Task: estimate the DFT-r2SCAN result for Y2Fe5Al5 in Pmmm.
Answer: formation energy -0.3 eV/atom

Q: What does r²SCAN+rVV10 give for Nb2VSe2S4 in P3m1?
A: The magnetisation is 0.17 T and the spin polarisation at Fermi level is -67 %.

Task: estimate the r²SCAN+rVV10 result for BaPdAgSb2 in I-4m2.
Answer: plasma frequency 4.03 eV, rms Fermi velocity 7.58 ×10⁵ m/s, resistivity times mean free path 23.3 ×10⁻¹⁶ Ω m², lowest plasma frequency 3.97 eV, highest plasma frequency 4.07 eV and resistivity times mean free path along best axis 23.3 ×10⁻¹⁶ Ω m²

Task: estimate the DFT-r2SCAN result for Y2AgZn5 in Cmcm.
Answer: resistivity times mean free path along worst axis 34.0 ×10⁻¹⁶ Ω m²

Task: estimate the DFT-r2SCAN result for Ba2SrPd2 in P4/mbm.
Answer: interband ε2 (3 eV) 8.1 and interband ε2 (5 eV) 3.0

Task: estimate the r²SCAN+rVV10 result for Fr2NaAsBr6 in Fm-3m.
Answer: electron density of states mass 1.1 m_e, effective density of conduction states at 300 K 2.9e+19 per cm³, distance to the next conduction band 1.05 eV, hole mass 2.2 m_e, hole density of states mass 7.1 m_e and effective density of valence states at 300 K 4.7e+20 per cm³

Task: estimate the DFT-r2SCAN result for V2W4Mo in P1.
Answer: states at the Fermi level per eV per atom of its element (V 3d) 0.56, states at the Fermi level per eV per atom of its element (W 5d) 0.27 and states at the Fermi level per eV per atom of its element (Mo 4d) 0.28

Q: What does r²SCAN+SOC give for W3Co3N in Fd-3m?
A: The spin magnetisation is 0.75 T.

Task: estimate the DFT-HSE06 result for beryllium sulfate in I-4.
Answer: calculated band gap 9.1 eV

Q: What does DFT-r2SCAN give for BaCoIrGe2 in I-4m2?
A: The quadrupole coupling size (Co) is 32.8 MHz, the highest NQR line (Co) is 7.03 MHz, the field gradient Vzz (Ge) is 4.11 ×10²¹ V/m², the field gradient's asymmetry (Ge) is 0.90, the quadrupole coupling size (Ge) is 19.5 MHz and the highest NQR line (Ge) is 3.03 MHz.

Q: What does DFT-HSE06 give for Mg2GeS4 in I-42m?
A: The calculated band gap is 4.0 eV.

Task: estimate the DFT-r2SCAN result for Ra2AcNbO6 in C2/m.
Answer: mean Bader charge (Ra) 1.61 e, mean Bader charge (Ac) 2.21 e, mean Bader charge (Nb) 2.87 e and mean Bader charge (O) -1.39 e

Task: estimate the r²SCAN+rVV10 result for KAgCuBr5 in C2/c.
Answer: volume 29 Å³/atom

Q: What does DFT-HSE06 give for CaFe4O6 in Cmcm?
A: The sizes of the largest moments within atomic spheres (Fe) is 3.92 μB.

Task: estimate the DFT-r2SCAN result for Sc4PdAgGa2 in R-3m.
Answer: absorption of a small sphere in water (400 to 700 nm) 19 μm²/μm³ and absorption of a small sphere in water (700 to 1350 nm) 9.9 μm²/μm³

Task: estimate the r²SCAN shifted to the HSE06 gap result for EuDyCuS3 in Pnma.
Answer: refractive index at long wavelengths 2.65, electronic permittivity 7.04, refractive index at 589 nm 2.45, birefringence at long wavelengths 0.254, birefringence at 589 nm 0.351 and onset of direct absorption at 1 per μm 1.51 eV